First-principles data

Q: What does r2SCAN+rVV10 give for tetragonal MoRhNi$_{2}$ [P4/mmm]?
A: The density of states within about 0.2 eV of the Fermi level is 0.834 states/eV per atom, the mean Fermi velocity is 3.014 10⁵ m/s, the spin polarisation near the Fermi level is 41.77 % and the largest spin moment on one atom is 0.617 μB.

Q: What does MACE-MPA-0 (machine-learned potential) give for orthorhombic TlAlO$_{2}$ [Ima2]?
A: The lowest optical phonon at the zone centre (negative if imaginary) is 29.51 cm⁻¹.

Q: What does RPA@r2SCAN give for HfTiMoPd [P4mm]?
A: The energy of formation is -0.41 eV per atom.

Task: estimate the HSE06 result for RbKCu4Cl4I2 [Pm] (+1.5% biaxial strain in the (100) plane).
Answer: longest distance from Cu to its first shell of neighbours 2.787 Å and strain normal to the (100) plane -1.900 %

Q: What does BEEF-vdW give for orthorhombic Cu$_{2}$HgSiO$_{4}$ [Pmn2$_{1}$] ([010] axis strained uniaxially by -0.75%)?
A: The volume is 12.8 Å³ per atom.

Q: What does HISS give for monoclinic Hf$_{3}$Ta$_{4}$N$_{7}$ [C2/m]?
A: The density of states within about 0.4 eV of the Fermi level is 0.153 states/eV per atom.

Task: estimate the GGA-PBEsol result for Ga5N2PSb2 [R3m] (at 7.5 GPa).
Answer: density of states within about 0.2 eV of the Fermi level 0.273 states/eV per atom

Q: What does PET-MAD-S 1.6 (machine-learned potential) give for hexagonal Pd$_{2}$Au$_{3}$AgIn$_{3}$ [P$\bar{6}$2m] (pressurized to 5 GPa)?
A: The volume is 17.5 Å³ per atom.